[DFT-r2SCAN] orthorhombic La3CmO4Cl4 (Pmm2, orthorhombic): Cm-site μ_spin magnitude (incl. SO coupling) = 6.20 μ_B